compound & symmetry & system & theory & result & measured \\
\hline
Ti2CN & R-3m & neutral C vacancy, 28-atom cell & DFT (LDA) & density of states within about 0.4 eV of the Fermi energy 0.309 states/eV per atom & - \\
NaCl-type CsI(001) & - & 7.6 Å thick & DFT (PBE) & ionisation energy 5.44 eV & CsI (Pm-3m): ionisation energy = 6.45 eV (photoelectric threshold) \\
fcc Pt & - & neutral vacancy (VPt), 27-atom supercell, referenced to the pure elements & GFN1-xTB (tight binding) & E$_{form}$ -0.29 eV & Pt (fcc, Fm-3m): vacancy formation energy = 1.5 eV \\
Co & - & (111) slab, about 8 Å thick, with platinum in place of the outermost cobalt & DFT (PBEsol) & total magnetic moment per atom 0.96 μB per atom & - \\
InAs & - & (10-10) slab, about 8 Å thick, with nitrogen in place of the outermost arsenic & DFT (PBE) & ionisation energy 4.76 eV & - \\
ordered Si$_{0.5}$Ge$_{0.25}$Sn$_{0.25}$ & R3m & - & hybrid DFT (HSE06) & calculated minimum vertical band gap 0.563 eV & - \\
Si$_{4}$GeC$_{3}$ & P-43m & P replacing Ge (PGe), site fraction 1/4 & DFT (PBEsol) & density of states within about 0.4 eV of the Fermi energy 0.050 states/eV per atom & - \\
Ni2GaAs & Pmn21 & - & DFT (PBE) & formation enthalpy -0.33 eV atom⁻¹ & - \\